Calculated properties

PBEsol run on Y5CS5 (C2/m), (100) surface, 11.5 Å film finished: DOS near EF (about ±0.2 eV) = 0.201 states/eV per atom